Computed values

Si substituting for Ni at the coincidence interface of Si-terminated NiSi2(111) with Ti-terminated TiN(111), one antisite atom per 0.88 nm², matched at 7:12 surface cells, rotated by 10.9°, TiN strained by -2.8% and -2.8% / r²SCAN (remark: this method missed its lab check; an idealized interface, with no sites tried inside the TiN; the conductor would break within itself first) / Rice–Wang strengthening energy per antisite atom on the NiSi₂ fracture surface (positive if strengthening, negative if embrittling): -0.05 eV / areal change in work of separation, antisite atom on the NiSi₂ fracture surface: -0.01 J m⁻²
silicon substituted for nickel at the (111) twin boundary in MnP-structured NiSi, one antisite atom per 1.14 nm² / RPBE (remark: not checked against measurements; the cut leaves faces that lie above the crystal's plain ones) / ΔW_sep per antisite atom (Rice-Wang, negative for embrittlement), antisite atom in its lowest-energy site on either fracture surface: -1.56 eV
Ru substituting for Al at the Σ3 (112)[1-10] symmetric tilt grain boundary in CsCl-type RuAl, one antisite atom per 0.87 nm² / RPBE (remark: not checked against measurements) / Rice-Wang Δ(2γ_int) per antisite atom, negative if embrittling, for the as-cleaved site of the antisite atom: 0.75 eV
Sc-site Al at the coincidence interface of Al₃Sc(111) on O-terminated α-quartz SiO₂(0001), one antisite atom per 0.87 nm², matched at 3:4 surface cells, rotated by 30°, SiO2 strained by 1.7% and 1.7% / RPBE (remark: the same calculation in r2SCAN missed its lab check; an idealized interface, with no sites tried inside the SiO2; the partner has distorted; a lower structure may exist; the conductor would break within itself first; the fracture surfaces are metastable; the bare oxygen-rich face may have a lower form) / Rice–Wang strengthening energy per antisite atom on the Al₃Sc fracture surface (positive if strengthening, negative if embrittling): -0.42 eV
Sc-for-Al substitution at the Σ3 (112)[11̄0] STGB of L1_2 Al₃Sc, one antisite atom per 1.64 nm² / GGA-PBEsol (remark: not checked against measurements; the cut leaves faces that lie above the crystal's plain ones) / Rice-Wang Δ(2γ_int) per antisite atom, negative if embrittling, for the as-cleaved site of the antisite atom: 1.18 eV
Al substituting for Ir at the Σ5 (310)[001] symmetric tilt grain boundary in IrAl with the CsCl structure, one antisite atom per 0.85 nm² / RPBE (remark: not checked against measurements) / ΔW_sep per antisite atom (Rice-Wang, negative for embrittlement), antisite atom in its lowest-energy site on either fracture surface: -1.21 eV
Al on a Ni site at the Σ7 (321)[1̄11] symmetric tilt grain boundary of CsCl-structured NiAl, one antisite atom per 0.92 nm² / GGA-PBEsol (remark: not checked against measurements) / Rice-Wang Δ(2γ_int) per antisite atom, negative if embrittling, for the as-cleaved site of the antisite atom: -0.40 eV
W substituting for Si at the coincidence interface of tetragonal WSi2(110) with Si-terminated 3C-SiC(111), one antisite atom per 0.71 nm², matched at 4:9 surface cells, rotated by 0.2°, SiC strained by -1.7% and -2.5% / RPBE (remark: the same calculation in r2SCAN missed its lab check; an idealized interface, with no sites tried inside the SiC; includes a transfer of charge that parted faces wouldn't have) / Rice–Wang strengthening energy per antisite atom on the SiC fracture surface (positive if strengthening, negative if embrittling): 2.59 eV
Cu substituting for Al at the Σ5 (310)[001] symmetric tilt grain boundary in θ-CuAl2, one antisite atom per 0.91 nm² / r²SCAN (remark: not checked against measurements) / ΔW_sep per antisite atom (Rice-Wang, negative for embrittlement), antisite atom in its lowest-energy site on either fracture surface: 0.18 eV / change in W_sep per unit area, antisite at its most stable site on whichever fracture surface it prefers: 0.03 J m⁻² / E_seg^FS, antisite from bulk CuAl₂ to its most stable site on either fracture surface (negative = binding): -0.40 eV
Cu substituting for Al at the metastable form of the coincidence interface of Al-terminated θ-CuAl2(001) with N-terminated WC-type TaN(0001), one antisite atom per 1.08 nm², matched at 3:15 surface cells, rotated by 15°, TaN strained by 0.1% and -3.7% / RPBE (remark: the same calculation in r2SCAN missed its lab check; an idealized interface, with no sites tried inside the TaN; the clean interface may be only metastable; a lower structure may exist; the fracture surfaces are metastable; a lower, rearranged form isn't counted; the conductor would break within itself first) / Rice–Wang strengthening energy per antisite atom on the CuAl₂ fracture surface (positive if strengthening, negative if embrittling): 0.07 eV
Al substituting for Ir at the metastable form of the coincidence interface of IrAl(110) with O-terminated α-quartz SiO2(0001), one antisite atom per 1.27 nm², matched at 10:6 surface cells, rotated by 0°, SiO2 strained by 1.4% and -0.6% / r²SCAN (remark: this method missed its lab check; an idealized interface, with no sites tried inside the SiO2; the partner has distorted; the clean interface may be only metastable; the host has moments that may be an artifact; the conductor would break within itself first; the fracture surfaces are metastable; the bare oxygen-rich face may have a lower form) / Rice–Wang strengthening energy per antisite atom on the IrAl fracture surface (positive if strengthening, negative if embrittling): 0.86 eV / areal change in work of separation, antisite atom on the IrAl fracture surface: 0.11 J m⁻²
Al→Rh substitution (Al in place of Rh) at the Σ3 (112)[11̄0] symmetric tilt GB in CsCl-structure RhAl, one antisite atom per 0.87 nm² / r²SCAN (remark: not checked against measurements) / ΔW_sep per antisite atom (Rice-Wang, negative for embrittlement), antisite atom in its lowest-energy site on either fracture surface: -1.57 eV / change in W_sep per unit area, antisite at its most stable site on whichever fracture surface it prefers: -0.29 J m⁻² / E_seg^FS, antisite from bulk RhAl to its most stable site on either fracture surface (negative = binding): -2.87 eV
Ru substituting for Al at the coincidence interface of RuAl(110) with Si-terminated 3C-SiC(111), one antisite atom per 1.64 nm², matched at 13:20 surface cells, rotated by 16.1°, SiC strained by 0.8% and -1.3% / r²SCAN (remark: this method missed its lab check; an idealized interface, with no sites tried inside the SiC; the host has moments that may be an artifact; includes a transfer of charge that parted faces wouldn't have) / Rice–Wang strengthening energy per antisite atom on the SiC fracture surface (positive if strengthening, negative if embrittling): 2.32 eV / areal change in work of separation, antisite atom on the SiC fracture surface: 0.23 J m⁻²
Co substituting for Si at the coincidence interface of Si-terminated CoSi2(111) with two sheets of graphene, one antisite atom per 1.10 nm², matched at 3:7 surface cells, rotated by 10.9°, graphene strained by 0.1% and 0.1% / rev-vdW-DF2 (remark: the same calculation in r2SCAN missed its lab check; an idealized interface, with no sites tried inside the graphene) / Rice–Wang strengthening energy per antisite atom on the CoSi₂ fracture surface (positive if strengthening, negative if embrittling): -0.05 eV
Al substituting for Ni at the coincidence interface of NiAl(110) with bcc Ta(110), one antisite atom per 0.70 nm², matched at 2:3 surface cells, rotated by 0°, Ta strained by 0.1% and 0.1% / RPBE (remark: the same calculation in r2SCAN missed its lab check; an idealized interface, with no sites tried inside the Ta; the conductor would break within itself first) / Rice–Wang strengthening energy per antisite atom on the NiAl fracture surface (positive if strengthening, negative if embrittling): -0.59 eV
Sc substituting for Al at the coincidence interface of Al3Sc(111) with two sheets of graphene, one antisite atom per 0.87 nm², matched at 3:16 surface cells, rotated by 30°, graphene strained by 1.8% and 1.8% / rev-vdW-DF2 (remark: the same calculation in r2SCAN missed its lab check; an idealized interface, with no sites tried inside the graphene) / Rice–Wang strengthening energy per antisite atom on the Al₃Sc fracture surface (positive if strengthening, negative if embrittling): 0.58 eV